Simulation summary

laffittite (AgHgAsS3) by r²SCAN → hole mass (harmonic mean over directions) 0.995 m_e
O8 Si3 Sn1 [P2/m], (001) biaxial strain, ε = +1.6% by PBE → hole mass (harmonic mean over directions) 1.357 m_e
Ge1 S7 Sb1 Sc3 [P3m1] by rVV10 → hole mass (harmonic mean over directions) 0.712 m_e
Ga1 In1 O6 Sc2 [R3], -2% [0001] uniaxial strain by PBEsol → hole mass (harmonic mean over directions) 1.450 m_e, energy relative to the unstrained cell 2.931 meV/atom, uniaxial stress, positive in tension -3.801 GPa
Al2 Lu1 O6 Y1 [P-3m1], (10-10) biaxial strain, ε = -2% by PBEsol → hole mass (harmonic mean over directions) 1.203 m_e, energy relative to the unstrained cell 8.875 meV/atom, mean in-plane stress, positive in tension -6.039 GPa
In2AlP2As [Imm2] by PBE → hole mass (harmonic mean over directions) 0.183 m_e
C1 Ge1 Se4 [C2/m] by PBEsol (remark: doubtful) → hole mass (harmonic mean over directions) 0.147 m_e
Hf1 O8 Ti1 Zr2 [Pm], (001) biaxial strain, ε = -1.5% by PBE → hole mass (harmonic mean over directions) 3.232 m_e, energy relative to the unstrained cell 2.722 meV/atom, mean in-plane stress, positive in tension -1.440 GPa